Calculated properties

Nb2NiP [P21/m]
functional: r2SCAN
⟨q_Bader⟩(Nb): 1.11 e
⟨q_Bader⟩(Ni): -0.89 e
⟨q_Bader⟩(P): -1.33 e

SrCa11 [P4/mmm]
functional: r2SCAN
⟨q_Bader⟩(Sr): 0.88 e
⟨q_Bader⟩(Ca): -0.08 e

FrAlS₃ [P2₁/c]
functional: r2SCAN+rVV10
⟨q_Bader⟩(Fr): 0.85 e
⟨q_Bader⟩(Al): 2.34 e
⟨q_Bader⟩(S): -1.06 e

La₂Pd₃AgAl₄ [P4̄m2]
functional: r2SCAN
⟨q_Bader⟩(La): 1.55 e
⟨q_Bader⟩(Pd): -2.30 e
⟨q_Bader⟩(Ag): -1.32 e
⟨q_Bader⟩(Al): 1.28 e

Sr2AuSn6 [Amm2]
functional: r2SCAN
⟨q_Bader⟩(Sr): 1.38 e
⟨q_Bader⟩(Au): -1.14 e
⟨q_Bader⟩(Sn): -0.27 e

Sr₁₂RhAu₆ [R3̄]
functional: r2SCAN
⟨q_Bader⟩(Sr): 1.22 e
⟨q_Bader⟩(Rh): -2.45 e
⟨q_Bader⟩(Au): -2.04 e

K₂NaAg₃(CN)₆ [P3̄1m]
functional: r2SCAN
⟨q_Bader⟩(K): 0.88 e
⟨q_Bader⟩(Na): 0.90 e
⟨q_Bader⟩(Ag): 0.46 e
⟨q_Bader⟩(C): 0.82 e
⟨q_Bader⟩(N): -1.50 e

Mg₃₀CoFeO₃₂ [P4/mmm]
functional: r2SCAN+U
⟨q_Bader⟩(Mg): 1.74 e
⟨q_Bader⟩(Co): 1.32 e
⟨q_Bader⟩(Fe): 1.39 e
⟨q_Bader⟩(O): -1.72 e

Er₆NiI₁₀ [P1̄]
functional: r2SCAN+rVV10
⟨q_Bader⟩(Er): 1.63 e
⟨q_Bader⟩(Ni): -2.81 e
⟨q_Bader⟩(I): -0.70 e

RbMgMoCl₆ [P312]
functional: r2SCAN+U+rVV10
⟨q_Bader⟩(Rb): 0.89 e
⟨q_Bader⟩(Mg): 1.74 e
⟨q_Bader⟩(Mo): 1.76 e
⟨q_Bader⟩(Cl): -0.73 e

C₁₃H₁₂ClNO₃S [P1̄]
functional: r2SCAN+rVV10
⟨q_Bader⟩(C): 0.09 e
⟨q_Bader⟩(H): 0.11 e
⟨q_Bader⟩(O): -1.31 e
⟨q_Bader⟩(N): -1.42 e
⟨q_Bader⟩(S): 3.16 e
⟨q_Bader⟩(Cl): -0.28 e

La₆RhIr [P3̄1c]
functional: r2SCAN
⟨q_Bader⟩(La): 0.74 e
⟨q_Bader⟩(Rh): -2.10 e
⟨q_Bader⟩(Ir): -2.36 e

CsLiFe₂Br₈ [C2/m]
functional: r2SCAN+U+rVV10
⟨q_Bader⟩(Cs): 0.88 e
⟨q_Bader⟩(Li): 0.91 e
⟨q_Bader⟩(Fe): 1.43 e
⟨q_Bader⟩(Br): -0.58 e

Y₃Pd₃Cu₂ [Cmcm]
functional: r2SCAN
⟨q_Bader⟩(Y): 1.68 e
⟨q_Bader⟩(Pd): -1.29 e
⟨q_Bader⟩(Cu): -0.59 e

C₁₂H₁₂Cl₄CuN₂ [P1̄]
functional: r2SCAN+rVV10
⟨q_Bader⟩(N): -1.37 e
⟨q_Bader⟩(H): 0.20 e
⟨q_Bader⟩(Cu): 0.96 e
⟨q_Bader⟩(C): 0.16 e
⟨q_Bader⟩(Cl): -0.65 e

SnSi2S6 [C2/c]
functional: r2SCAN
⟨q_Bader⟩(Sn): 1.61 e
⟨q_Bader⟩(Si): 2.68 e
⟨q_Bader⟩(S): -1.16 e

Y₂Cu₄AgGa₃ [P4̄m2]
functional: r2SCAN
⟨q_Bader⟩(Y): 1.76 e
⟨q_Bader⟩(Cu): -0.53 e
⟨q_Bader⟩(Ag): -0.52 e
⟨q_Bader⟩(Ga): -0.29 e

Ca₄Pt [I4₁/amd]
functional: r2SCAN
⟨q_Bader⟩(Ca): 0.97 e
⟨q_Bader⟩(Pt): -3.31 e

HfTe [I41md]
functional: r2SCAN
⟨q_Bader⟩(Hf): 1.30 e
⟨q_Bader⟩(Te): -1.30 e

LaAgZnGa₂ [I4̄m2]
functional: r2SCAN
⟨q_Bader⟩(La): 1.51 e
⟨q_Bader⟩(Ag): -0.59 e
⟨q_Bader⟩(Zn): -0.13 e
⟨q_Bader⟩(Ga): -0.39 e

YMn4Ge6 [I-42m]
functional: r2SCAN
⟨q_Bader⟩(Y): 1.71 e
⟨q_Bader⟩(Mn): 0.20 e
⟨q_Bader⟩(Ge): -0.42 e

InSnVF₆ [P1]
functional: r2SCAN+U+rVV10
⟨q_Bader⟩(In): 0.97 e
⟨q_Bader⟩(Sn): 1.61 e
⟨q_Bader⟩(V): 2.10 e
⟨q_Bader⟩(F): -0.78 e

Fr₂SnTeSe₂ [C2/m]
functional: r2SCAN+rVV10
⟨q_Bader⟩(Fr): 0.80 e
⟨q_Bader⟩(Sn): 1.11 e
⟨q_Bader⟩(Te): -0.81 e
⟨q_Bader⟩(Se): -0.95 e

L21 Ru₂CrAl
functional: r2SCAN
⟨q_Bader⟩(Ru): -1.45 e
⟨q_Bader⟩(Cr): 0.91 e
⟨q_Bader⟩(Al): 2.00 e

Rb2Se3 [Cmc21]
functional: r2SCAN+rVV10
⟨q_Bader⟩(Rb): 0.79 e
⟨q_Bader⟩(Se): -0.53 e

Mo₂CoB₂ [Immm]
functional: r2SCAN
⟨q_Bader⟩(Mo): 0.84 e
⟨q_Bader⟩(Co): -0.25 e
⟨q_Bader⟩(B): -0.72 e

Ag₃Zn₂Ga₄ [P3m1]
functional: r2SCAN
⟨q_Bader⟩(Ag): -0.15 e
⟨q_Bader⟩(Zn): 0.15 e
⟨q_Bader⟩(Ga): 0.04 e

Rb₂CaGeI₆ [Fm3̄m]
functional: r2SCAN+rVV10
⟨q_Bader⟩(Rb): 0.89 e
⟨q_Bader⟩(Ca): 1.49 e
⟨q_Bader⟩(Ge): 0.83 e
⟨q_Bader⟩(I): -0.68 e

TiPd₂Zn₂In [P3̄m1]
functional: r2SCAN
⟨q_Bader⟩(Ti): 1.37 e
⟨q_Bader⟩(Pd): -0.90 e
⟨q_Bader⟩(Zn): 0.11 e
⟨q_Bader⟩(In): 0.21 e

W₃P [I4̄2m]
functional: r2SCAN
⟨q_Bader⟩(W): 0.43 e
⟨q_Bader⟩(P): -1.30 e

La₂YRh₂ [P4/mbm]
functional: r2SCAN
⟨q_Bader⟩(La): 1.21 e
⟨q_Bader⟩(Y): 1.01 e
⟨q_Bader⟩(Rh): -1.72 e

AgInTeSe [Cc]
functional: r2SCAN+rVV10
⟨q_Bader⟩(Ag): 0.24 e
⟨q_Bader⟩(In): 0.99 e
⟨q_Bader⟩(Te): -0.49 e
⟨q_Bader⟩(Se): -0.73 e